First-principles data

Ag3 Rb1 Te2(110) surface in C2/m | r2SCAN+rVV10 | surface energy: 0.4 J/m2
Ba1 Mg1 O2(01-12) surface in P3121 | DFT-r2SCAN | surface energy: 1.1 J/m2
Ba2 S8 Zr3(42-1) surface in C2/m | DFT-r2SCAN | surface energy: 0.5 J/m2
Y2MoO6 in C2/c, (110) surface | DFT-r2SCAN | surface energy: 0.9 J/m2
Ca1 O3 Ti1(01-15) surface in R-3c | DFT-r2SCAN | surface energy: 1.2 J/m2
B2 C1 La1 Pt2(110) surface in I4/mmm | DFT-r2SCAN | surface energy: 1.4 J/m2
Ba2HfTiO6 in P4mm, (100) surface | DFT-r2SCAN | surface energy: 1.4 J/m2
In4 Ni1 Rh1 Tm3(11-21) surface in P-6, spin-paired calculation | r2SCAN+rVV10 | surface energy: 1.4 J/m2
rhombohedral BiAlO3(01-12) surface | DFT-r2SCAN | surface energy: 0.9 J/m2
Ca2 Na5(10-17) surface in R-3m | DFT-PBEsol | surface energy: 0.3 J/m2
Hf3 N2 Sc1(0001) surface in P-3m1 | DFT-r2SCAN | surface energy: 2.0 J/m2
Ho1 Os1 Sc1(11-21) surface in P-62m | DFT-r2SCAN | surface energy: 1.4 J/m2
Hf1 Sc1(0001) surface in P-6m2 | DFT-r2SCAN | surface energy: 1.6 J/m2
ordered Ge0.25Si0.75O2(001) surface in Immm | DFT-r2SCAN | surface energy: 1.3 J/m2
Cu2 Si1 Te3(110) surface in Cc | DFT-r2SCAN | surface energy: 0.3 J/m2
Ag2 S1 Se2 Sn1(100) surface in Cmc21 | r2SCAN+rVV10 | surface energy: 0.2 J/m2
N6 Zn1(11-1) surface in C2 | DFT-r2SCAN | surface energy: 0.3 J/m2
Ag1 In1 Si1 Te4(100) surface in I-4 | r2SCAN+rVV10 | surface energy: 0.5 J/m2
BaBi2Nb2O9 in I4/mmm, (101) surface | DFT-r2SCAN (remark: perhaps lowered by a distortion) | surface energy: 0.9 J/m2
Cr1 N2(20-21) surface in P63/mmc, spin-paired calculation | DFT-r2SCAN | surface energy: 2.9 J/m2
Al1 B6 Sc2(101) surface in Pbam | DFT-r2SCAN | surface energy: 2.6 J/m2
Ga1 Ti3 Zn2(100) surface in Cmmm | DFT-PBEsol | surface energy: 1.9 J/m2
Fe7PtN2 in Fm-3m, (100) surface | DFT-r2SCAN | surface energy: 1.9 J/m2
IrSbTe in P213, (110) surface | DFT-r2SCAN | surface energy: 1.4 J/m2
C5 Y4(201) surface in Pbam | DFT-r2SCAN | surface energy: 1.0 J/m2
B2 Cr1 V1(001) surface in Amm2, spin-paired calculation | DFT-r2SCAN | surface energy: 3.7 J/m2
Ag1 In1 Mg2 S4(31-3) surface in Cm | DFT-r2SCAN | surface energy: 0.6 J/m2
Cu5 Ga3 Sc2(100) surface in Cmc21 | DFT-r2SCAN | surface energy: 1.5 J/m2
Cd1 Pd1 Sm1(20-21) surface in P-62m | DFT-r2SCAN | surface energy: 1.1 J/m2
Be1 Co1 Ni4(103) surface in P4/mmm | DFT-r2SCAN | surface energy: 2.3 J/m2
O1 Zn2 Zr3(211) surface in P4132 | DFT-r2SCAN | surface energy: 1.8 J/m2
Sb3SiSe6 in R3, (01-12) surface | r2SCAN+rVV10 | surface energy: 0.1 J/m2